| crystal | space group | system | functional | result |
|---|---|---|---|---|
| rock-salt CaTe | - | biaxially strained by +4.5% in the (110) plane | OFR2 | energy relative to the unstrained structure 29.34 meV per atom; mean in-plane stress σ_∥ (positive = tensile) 3.288 GPa |
| BaMg2SeS2 | Immm | -3% [001] uniaxial strain | optB88-vdW | energy relative to the unstrained structure 6.245 meV per atom; uniaxial stress σ (positive in tension) -2.717 GPa |